K0.5Ag0.5NbO3/BiLuO3 heterojunction grown on PrScO3(001)
functional: a dielectric-dependent hybrid+SOC
valence band offset E_v(K0.5Ag0.5NbO3) − E_v(BiLuO3): -0.801 eV
calculated bandgap of K0.5Ag0.5NbO3: 2.70 eV
calculated bandgap of BiLuO3: 3.55 eV

Zn0.0625Cd0.9375S/In0.9375Ga0.0625P heterojunction grown on InP(110)
functional: HSE06+SOC
valence band offset E_v(Zn0.0625Cd0.9375S) − E_v(In0.9375Ga0.0625P): -0.910 eV
calculated bandgap of Zn0.0625Cd0.9375S: 2.08 eV
calculated bandgap of In0.9375Ga0.0625P: 1.35 eV

InP/Hg0.125Mg0.875S0.6875Te0.3125 heterojunction grown on InP(110)
functional: HSE06+SOC
valence band offset E_v(InP) − E_v(Hg0.125Mg0.875S0.6875Te0.3125): 0.471 eV
calculated bandgap of InP: 1.38 eV
calculated bandgap of Hg0.125Mg0.875S0.6875Te0.3125: 2.32 eV

PbZr0.25Ge0.75O3/AgSbO3 on SrTiO3(001)
functional: a dielectric-dependent hybrid+SOC
valence band offset E_v(PbZr0.25Ge0.75O3) − E_v(AgSbO3): 0.0518 eV
calculated bandgap of PbZr0.25Ge0.75O3: 3.25 eV
calculated bandgap of AgSbO3: 0.999 eV

β-In0.25Ga1.75O3/β-Al0.5In0.25Ga1.25O3 heterojunction grown on β-In0.25Ga1.75O3(010)
functional: a dielectric-dependent hybrid+SOC
remark: this method failed a lab check: barrier for holes
valence band offset E_v(β-In0.25Ga1.75O3) − E_v(β-Al0.5In0.25Ga1.25O3): -0.107 eV

Al0.8125Ga0.1875As/ZnS0.3125Se0.6875 heterojunction grown on Ge(110)
functional: HSE06+SOC
valence band offset E_v(Al0.8125Ga0.1875As) − E_v(ZnS0.3125Se0.6875): 0.732 eV
calculated bandgap of Al0.8125Ga0.1875As: 1.96 eV
calculated bandgap of ZnS0.3125Se0.6875: 2.38 eV

CdS/In0.875Ga0.125As0.5625P0.4375 heterojunction grown on InP(110)
functional: HSE06+SOC
valence band offset E_v(CdS) − E_v(In0.875Ga0.125As0.5625P0.4375): -1.26 eV
calculated bandgap of CdS: 2.09 eV
calculated bandgap of In0.875Ga0.125As0.5625P0.4375: 0.814 eV

PbZr0.75Ti0.25O3/Sr0.5Pb0.5Zr0.75Ti0.25O3 heterojunction grown on PbZr0.75Ti0.25O3(001)
functional: a dielectric-dependent hybrid+SOC
valence band offset E_v(PbZr0.75Ti0.25O3) − E_v(Sr0.5Pb0.5Zr0.75Ti0.25O3): -0.0101 eV
calculated bandgap of PbZr0.75Ti0.25O3: 3.23 eV
calculated bandgap of Sr0.5Pb0.5Zr0.75Ti0.25O3: 3.39 eV

Sr0.5Pb0.5HfO3/PbTiO3 heterojunction grown on PrScO3(001)
functional: a dielectric-dependent hybrid+SOC
valence band offset E_v(Sr0.5Pb0.5HfO3) − E_v(PbTiO3): -0.284 eV
calculated bandgap of Sr0.5Pb0.5HfO3: 4.15 eV
calculated bandgap of PbTiO3: 2.30 eV

Al0.375Ga0.625N/In0.25Al0.4375Ga0.3125N heterojunction grown on GaN(10−10)
functional: HSE06+SOC
remark: this method failed a lab check: barrier for holes
valence band offset E_v(Al0.375Ga0.625N) − E_v(In0.25Al0.4375Ga0.3125N): -0.316 eV

GaN/AlN heterojunction grown on Al0.625Ga0.375N(0001)
functional: HSE06+SOC
remark: this method failed a lab check: barrier for holes
valence band offset E_v(GaN) − E_v(AlN): 0.732 eV
observed: the interface of AlN with GaN: valence band offset 0.8 eV (GaN's edge is the higher, film, GaN/AlN growth order, on SiC or Al2O3, in situ XPS)

In0.4375Al0.25Ga0.3125P/In0.25Ga0.75As0.0625P0.9375 heterojunction grown on AlAs(001)
functional: HSE06+SOC
valence band offset E_v(In0.4375Al0.25Ga0.3125P) − E_v(In0.25Ga0.75As0.0625P0.9375): -0.250 eV
calculated bandgap of In0.25Ga0.75As0.0625P0.9375: 1.89 eV

PbHfO3/KTa0.25Nb0.75O3 on PbHfO3(001)
functional: a dielectric-dependent hybrid+SOC
valence band offset E_v(PbHfO3) − E_v(KTa0.25Nb0.75O3): 0.425 eV
calculated bandgap of PbHfO3: 3.48 eV
calculated bandgap of KTa0.25Nb0.75O3: 2.79 eV

AlAs/Zn0.6875Cd0.3125S on GaAs(110)
functional: HSE06+SOC
valence band offset E_v(AlAs) − E_v(Zn0.6875Cd0.3125S): 1.08 eV
calculated bandgap of AlAs: 1.97 eV
calculated bandgap of Zn0.6875Cd0.3125S: 2.57 eV

SrZr0.25Hf0.75O3/Sr0.5Pb0.5Hf0.25Ti0.75O3 heterojunction grown on PbHf0.25Ti0.75O3(001)
functional: a dielectric-dependent hybrid+SOC
valence band offset E_v(SrZr0.25Hf0.75O3) − E_v(Sr0.5Pb0.5Hf0.25Ti0.75O3): -1.42 eV
calculated bandgap of SrZr0.25Hf0.75O3: 6.16 eV
calculated bandgap of Sr0.5Pb0.5Hf0.25Ti0.75O3: 2.66 eV

Al0.1875Ga0.8125N/Al0.3125Ga0.6875N heterojunction grown on Al0.1875Ga0.8125N(10−10)
functional: HSE06+SOC
remark: this method failed a lab check: barrier for holes
valence band offset E_v(Al0.1875Ga0.8125N) − E_v(Al0.3125Ga0.6875N): 0.0783 eV

InSb/MgTe heterojunction grown on InSb(110)
functional: HSE06+SOC
valence band offset E_v(InSb) − E_v(MgTe): 1.50 eV
calculated bandgap of InSb: 0.0771 eV
calculated bandgap of MgTe: 2.89 eV

β-Al1.25Ga0.75O3/β-Al0.25Ga1.75O3 on β-Al1.25Ga0.75O3(010)
functional: a dielectric-dependent hybrid+SOC
remark: this method failed a lab check: barrier for holes
valence band offset E_v(β-Al1.25Ga0.75O3) − E_v(β-Al0.25Ga1.75O3): -0.116 eV

In0.25Ga0.75As/In0.5Al0.5As0.375P0.625 heterojunction grown on In0.25Al0.75As(001)
functional: HSE06+SOC
valence band offset E_v(In0.25Ga0.75As) − E_v(In0.5Al0.5As0.375P0.625): 0.518 eV
calculated bandgap of In0.25Ga0.75As: 0.860 eV

Zn0.0625Mg0.9375S0.625Se0.125Te0.25/InP heterojunction grown on InP(110)
functional: HSE06+SOC
valence band offset E_v(Zn0.0625Mg0.9375S0.625Se0.125Te0.25) − E_v(InP): -0.766 eV
calculated bandgap of Zn0.0625Mg0.9375S0.625Se0.125Te0.25: 2.97 eV
calculated bandgap of InP: 1.38 eV

BaSn0.25Ti0.75O3/BaTiO3 heterojunction grown on BaSn0.25Ti0.75O3(001)
functional: a dielectric-dependent hybrid+SOC
valence band offset E_v(BaSn0.25Ti0.75O3) − E_v(BaTiO3): -0.318 eV
calculated bandgap of BaSn0.25Ti0.75O3: 3.47 eV
calculated bandgap of BaTiO3: 3.14 eV

SrZr0.5Ti0.5O3/SrZr0.5Hf0.5O3 on SrZr0.5Ti0.5O3(001)
functional: a dielectric-dependent hybrid+SOC
valence band offset E_v(SrZr0.5Ti0.5O3) − E_v(SrZr0.5Hf0.5O3): 0.289 eV
calculated bandgap of SrZr0.5Ti0.5O3: 4.60 eV
calculated bandgap of SrZr0.5Hf0.5O3: 6.09 eV

β-Ga2O3/β-Al1.25In0.25Ga0.5O3 on β-Ga2O3(001)
functional: a dielectric-dependent hybrid+SOC
remark: this method failed a lab check: barrier for holes
valence band offset E_v(β-Ga2O3) − E_v(β-Al1.25In0.25Ga0.5O3): 0.231 eV

Hg0.25Cd0.6875Mg0.0625Te/InSb heterojunction grown on MgTe(110)
functional: HSE06+SOC
valence band offset E_v(Hg0.25Cd0.6875Mg0.0625Te) − E_v(InSb): -0.572 eV
calculated bandgap of Hg0.25Cd0.6875Mg0.0625Te: 0.884 eV
calculated bandgap of InSb: 0.115 eV